Calculated properties

With HSE06 at r2SCAN's lattice, we obtain for a nearest-neighbor Ga_Zn–N_O pair in OZn (charge 0, Cs symmetry) a bond length r(N–Ga) in the defect centre of 1.838 Å.